Calculated properties

Within DFT (PBEsol), tetragonal ordered Ba<sub>1.5</sub>Ca<sub>0.5</sub>Mg (P4/mmm) is found to have a volume of 42.9 Å³/atom.